Computed values

CH3-functionalized amorphous SiO2 (4.1 Si-CH3 per nm²), recoil ejection of Si from the surface, Si atom 5.60 Å below the topmost atom, with 4 Si-O bonds to the surface, 28.22 eV recoil along the outward surface normal, 1.45 nm² cell, 0 K, single trajectory / r2SCAN molecular dynamics (remark: a learned potential made the glass) / Si restoring force (t = 117.99 fs) 0.21 eV/Å / Si restoring force (t = 135.99 fs) 0.19 eV/Å
4H-SiC [P63mc], Mg on Si's site next to Sc on Si's site, in its lowest form at each charge / hybrid DFT (HSE06) (remark: the spin is unsure; not checked against measurements) / (0/-) CTL above the VBM 0.68 eV / dε(0/-1)/dP, referenced to the VBM -1 meV/GPa / d[EC − ε(0/-1)]/dP 4 meV/GPa
BH2 adsorbed on N(CH3)2-precovered Mo(110) with 4.5 N(CH3)2 per nm², surface cell area 1.12 nm² / RPBE//rev-vdW-DF2 (remark: the same calculation in rev-vdW-DF2 missed its lab check on clean surfaces; the layer rearranges into a higher form than its reference, and a lower one may exist) / E_form using BH3 gas and H2 gas as references -1.17 eV / change in adsorbate binding energy from the clean surface (positive = weakened, negative = strengthened) 0.88 eV
CH3 adsorbed on Ir(100), surface cell area 1.19 nm² / r2SCAN+rVV10//rev-vdW-DF2 / average adsorption energy per adsorbate at a coverage of 0.8 nm⁻² (negative if bound) -2.32 eV / average adsorption energy per adsorbate at a coverage of 3.4 nm⁻² (negative if bound) -2.35 eV / average adsorption energy per adsorbate at a coverage of 5.0 nm⁻² (negative if bound) -2.35 eV / average adsorption energy per adsorbate at a coverage of 6.7 nm⁻² (negative if bound) -2.36 eV / average adsorption energy per adsorbate at a coverage of 8.4 nm⁻² (negative if bound) -2.23 eV / average adsorption energy per adsorbate at a coverage of 10.1 nm⁻² (negative if bound) -2.11 eV
monoclinic HfO2 [P21/c], C on O's site next to Sc on Hf's site, in its lowest form at each charge / hybrid DFT (HSE06) (remark: not checked against measurements) / Ω_rel for q = +3 with EF at the valence-band maximum 4.6 Å^3 / relaxation volume in charge state +3 with the Fermi level at the conduction band minimum 4.8 Å^3 / change in formation energy per unit tensile biaxial strain in the (001) plane for charge state +3 with the Fermi level at the valence band maximum -73 meV/% / formation energy strain slope, uniaxial tension ∥ [100], q = +3, EF − E_VBM = 0 24 meV/%
2H-WSe2, rhenium-hydrogen pair (Re_W–H_i), 2H polytype, experimental lattice, charge +1, C2v symmetry / DFT (PBEsol) / average H–W bond length (2 bonds of the defect H, 72-site supercell, single k-point) 1.869 Å
reaction NiCp(NO)* + O* → Ni(NO)* + cyclo[CH(O)CHCHCHCH]* on Ni(111) / rev-vdW-DF2 (remark: this method missed its lab check; the barrier may be too low, as DFT didn't follow the whole path; only an estimate, as no saddle converged) / activation barrier from reactants adsorbed at infinite separation 2.13 eV
α-Al2O3 with a hydroxylated (1-102) facet carrying terminal OH at 4.1 nm⁻² and bridged OH at 4.1 nm⁻², C atom (bonded to 2 H, C and S) of intact adsorbed EtSH, coverage 0.82 × 10¹⁴ cm⁻² / HSE06 ΔSCF on r2SCAN+rVV10 geometries (remark: its lab check passed, but had no case like this; at best metastable, as a reacted form is lower) / EB(C 1s) (adsorbate-free surface E_vac = 0, calibrated to one experimental line) 290.46 eV
orthorhombic Hf0.5Zr0.5O2(100) slab supported on non-crystalline Al2O3, Zr atom (bonded to 6 O at 2.12 to 2.29 Å; 2.1 Å from the defect's centre; 1.4 Å into the orthorhombic Hf0.5Zr0.5O2 from the interface) at an O vacancy (charge -1; spin moment 1 μB; at the interface) in a stack / HSE06 ΔSCF (remark: atoms' shifts narrowly missed their lab check; one small model of the interface; the alloy is an ordered stand-in; the mean of any spin-split line) / chemical shift of the Zr 3d line relative to its mean in defect-free orthorhombic Hf0.5Zr0.5O2 -2.40 eV
reaction Rh(hfac)(CO)2* → Rh(CO)2* + hfac* on Rh(211) precovered with 1.1 hfac per nm², 1.78 nm² cell, hfac: hexafluoroacetylacetonate / harmonic transition-state theory on r2SCAN+rVV10//rev-vdW-DF2 (remark: the same calculation in rev-vdW-DF2 missed its lab check on clean surfaces' barriers; DFT didn't follow the whole path; the slab's lower magnetic state isn't used; may be too fast, as any rise to the separated fragments isn't counted) / log10 of the forward rate constant in s⁻¹ at 200 °C -5.5 / log10 of the forward rate constant in s⁻¹ at 300 °C -2.1 / log10 of the forward rate constant in s⁻¹ at 400 °C 0.3 / log10 of the probability of reaction per impinging gas molecule at 300 °C, provided the layer does not block it 0.0
TaC [Fm-3m], V on Ta's site / DFT (r2SCAN) / Bader charge on V 1.51 e / μ(V) 1.32 μ_B / defect relaxation volume -2.6 Å^3 / shortest V-C interatomic distance 2.21 Å
AlN, magnesium-sulfur pair (MgAl–SN), charge +1, spin 1/2, about Cs symmetry, nucleus: Al with 4 N at 1.86 to 1.96 Å, 1.96 Å from the atom with the most spin / DD-PBE0 on HSE06 geometries (remark: the isotropic part lacks core polarization) / a_iso(²⁷Al) -25.8 MHz / ²⁷Al dipolar hyperfine coupling b (A∥ = a_iso + 2b) 2.59 MHz
In-Ga-O in the amorphous phase (In:Ga at. ratio 1:2), O atom (bonded to 1 In and 2 Ga; 3.58 Å from the defect) at interstitial H (charge -1; as a hydroxyl; nearest metals Ga at 2.5 Å, In at 2.6 Å, Ga at 2.8 Å, In at 2.9 Å and Ga at 2.9 Å) / DFT (r2SCAN) (remark: not checked against measurements; a learned potential made the glass; metals trap two of the electrons, and in HSE06 such forms are almost never as stable as charge +1; includes a lasting rearrangement of the glass; without the cell's charged background, about 0.2 eV higher per unit of positive charge; with the core hole its sign may differ) / O 1s binding energy shift in the initial-state approximation, relative to the O mean in the pristine film 0.29 eV / change in the atom's initial-state O 1s binding energy on introducing the defect 0.28 eV
GaP [F-43m], lattice P atom given an initial recoil energy, PKA coordinated by 4 Ga, 144-atom supercell, 0 K, recoil direction [0.32 -0.48 1], 26° from the direction to a bonded neighbor, impact parameter 1.0 Å with the Ga atom 2.1 Å ahead, single trajectory, PKA energy 39.1 eV / r2SCAN molecular dynamics (remark: may be off, as a trajectory didn't conserve energy well) / PKA kinetic energy at t = 3.63 fs 36.23 eV / PKA kinetic energy at t = 5.15 fs 32.58 eV / PKA kinetic energy at t = 7.63 fs 23.57 eV / PKA kinetic energy at t = 11.66 fs 18.46 eV / PKA kinetic energy at t = 17.68 fs 21.01 eV / PKA kinetic energy at t = 25.81 fs 17.26 eV
O3 adsorbed on InP(100)-(2×2), ending in P dimers with one H each, coverage 0.72 per nm², reacted: split into O (on In and P) and 2 × O (on P), 2 O-O bonds opened / RPBE-D3//r2SCAN+rVV10 (remark: not checked against measurements; other products may be lower) / adsorption energy of the reacted state relative to the gas-phase molecule (negative if exothermic) -8.58 eV
Se vacancy with added N near the interface of amorphous Al2O3 on monolayer WSe2, 1L-WSe2 side of interface 1, defect-interface separation 1.6 Å / HSE06+D3(BJ) (remark: one site in one model; includes a wider rearrangement of the stack; not checked against measurements) / passivation reaction energy (negative if exothermic) exchanging atoms with N2 molecules at a Fermi level at mid-gap of monolayer WSe2 -2.14 eV / passivation reaction energy (negative if exothermic) from NH3, releasing 3/2 H2 (Fermi level at mid-gap of monolayer WSe2) -1.02 eV
sp²-bonded amorphous BN with a single Ge interstitial, q = 0, average of the lowest-energy sites of the cells / r2SCAN+rVV10 on r2SCAN geometries (remark: not checked against measurements; the glass is a bond-switching model; the guest binds to a flaw of the glass in some cells; the glass settled further in some cells) / E_sol vs. bulk Ge -0.34 eV / E_sol (ref. free Ge atom) -4.40 eV
pristine Ta(110), ordered monolayer of the phosphonic acid C11H25O4P (R-PO(OH)2 → RPO3H* + ½ H2, R = 11-hydroxyundecyl), 5.21 molecules/nm², 2 per cell / optB88-vdW on rev-vdW-DF2 geometries (remark: not checked against measurements; noisy by about 0.05 eV) / φ (uncoated substrate) 4.99 eV
ordered In0.5Al0.5P [P-4m2], chromium in an interstitial position (Cr_i) / DFT (r2SCAN) (remark: a lower state may be missing) / unpaired-spin count for q = +2 4 / unpaired-spin count for q = +1 5 / Cr local moment for q = +2 (PAW sphere) 3.13 μ_B / Cr local moment for q = +1 (PAW sphere) 3.45 μ_B
gas-phase ion-pair formation e⁻ + SeMe(NiPr2) → SeMe⁻ + NiPr2⁺ (rearranged) + e⁻ / CCSD(T)//ωB97X-D3(BJ) (remark: not checked against measurements) / thermochemical reaction threshold ΔE(0 K) 4.97 eV
ZrSiO4 [I41/amd], La on Zr's site next to a vacancy of O, charge 0, spin 1/2, about Cs symmetry, nucleus: Si with 3 O at 1.61 to 1.62 Å, with the most spin / hybrid DFT (HSE06) (remark: this charge is never the stable one) / site spin magnetisation (Voronoi-cell integration) 0.548 electrons / atomic s spin population ρs (PAW sphere) 0.059 electrons / l = 1 component of the spin population in the atom's PAW sphere 0.117 electrons / Nd↑ − Nd↓ in the atom's PAW sphere 0.028 electrons
ZrN [Fm-3m], palladium replacing zirconium (PdZr) / DFT (r2SCAN) / Bader charge on Pd 0.05 e / μ(Pd) 0 μ_B / defect relaxation volume 2.6 Å^3 / shortest Pd-N interatomic distance 2.14 Å / shortest Pd-Zr interatomic distance 2.70 Å
bcc Fe, zinc at a substitutional site (ZnFe) / RPBE (remark: this method missed its lab check) / elastic dipole P, with Pij = P δij (positive for expansion of the host) 4.6 eV
HfZrO4 [Pc], Al on Hf's site next to N on O's site, polar orthorhombic phase, Hf and Zr in alternate (001) planes, charge +1, spin 1/2, on the O site with 2 Hf and 1 Zr at a mean 2.11 Å, about C1 symmetry, nucleus: Zr with 6 O at 2.03 to 2.22 Å and 1 N at 2.36 Å, 2.36 Å from the atom with the most spin / r2SCAN on HSE06 geometries / ⁹¹Zr quadrupole coupling constant CQ -30.0 MHz / site spin magnetisation (Voronoi-cell integration) -0.011 electrons
In-Ga-O in the amorphous phase (In:Ga at. ratio 3:1), O atom (bonded to 3 In; 1.93 Å from the defect) at interstitial H (charge -1; as a hydroxyl; nearest metals In at 2.4 Å, Ga at 2.6 Å, In at 2.6 Å, In at 2.7 Å and In at 2.8 Å) / DFT (r2SCAN) (remark: not checked against measurements; a learned potential made the glass; it may ionize in a larger cell; metals trap two of the electrons, and in HSE06 such forms are almost never as stable as charge +1; without the cell's charged background, about 0.2 eV higher per unit of positive charge; with the core hole its sign may differ) / O 1s binding energy shift in the initial-state approximation, relative to the O mean in the pristine film -0.33 eV / change in the atom's initial-state O 1s binding energy on introducing the defect -0.03 eV
bare zinc-blende ZnS(110), C atom (bonded to H and 2 C; one of 3 alike) of intact adsorbed pyridine, coverage 0.82 per nm² / HSE06 ΔSCF on r2SCAN+rVV10 geometries (remark: its lab check passed, but had no case like this; less sure, as electrons probably drifted into a level that the hole pulls down) / EB(C 1s) (adsorbate-free surface E_vac = 0, calibrated to one experimental line) 290.88 eV
single Pd adatom on freestanding graphene with a four-atom hole (one C and its three neighbours) passivated by one H per rim atom (6 rim atoms), at the highest point of the minimum-energy path through the sheet / r2SCAN+rVV10 / nearest-neighbour Pd–H distance 2.02 Å
aqueous conversion of [Hg(C2HO4)(H2O)5]⁺ (octahedral, singlet, ligand bound by 1 carboxyl O, protonated at carboxyl O) to [Hg(C2HO4)(H2O)3]⁺ (trigonal bipyramidal, singlet, ligand bound by 2 carboxyl O, protonated at carboxyl O), balanced by liquid water; ligand, in any protonation state: oxalate / ωB97M-V/SMD//B3LYP-D4 with no outer waters (remark: not checked against measurements) / ΔG°(25 °C) -1.3 kJ mol⁻¹
Ga-Zn-O in the amorphous phase (Ga:Zn at. ratio 1:5), Zn atom (bonded to 4 O; 3.24 Å from the defect) at an O vacancy (charge +2; the missing O was bonded to 2 Ga and 1 Zn; nearest metals Zn at 2.3 Å, Ga at 2.9 Å, Ga at 2.9 Å, Zn at 3.0 Å and Zn at 3.2 Å) / DFT (r2SCAN) (remark: such values missed their lab check; a learned potential made the glass; includes a lasting rearrangement of the glass; the sign means little, as η is near 1) / ⁶⁷Zn NMR quadrupolar coupling parameter C_Q 31.4 MHz / quadrupole asymmetry parameter η 0.96
RuSi [Pm-3m], self-supporting film (orientation (111), thickness 1.77 nm), 21-atomic-layer slab, Si termination on both surfaces, 300 K, current ∥ [1-21] / DFT (r2SCAN) (remark: not checked against measurements) / width-normalised Sharvin conductance GSh/W 11.1 G₀/nm / area-normalized ballistic conductance 0.485 ×10¹⁵ S/m² / per-area ballistic conductance ratio (G/A)/(G/A)_bulk 1.12 / relative conductivity σ/σ_bulk (constant-τ approximation, same τ for both) 0.860
amorphous In-Zn oxide (In:Zn = 1:2), O atom (bonded to 2 In and 2 Zn at 1.97 to 2.20 Å), defect-free, quenched sample 3 / HSE06 on r2SCAN geometries (remark: such values missed their lab check; a learned potential made the glass) / ¹⁷O quadrupole coupling constant (C_Q) 1.61 MHz
lone Re adatom on an octahedrally coordinated (1T) ZrS2 monolayer / DFT (PBEsol) (remark: the same calculation in r2SCAN+rVV10 missed its lab check on barriers) / minimum activation energy for surface diffusion by hopping 0.773 eV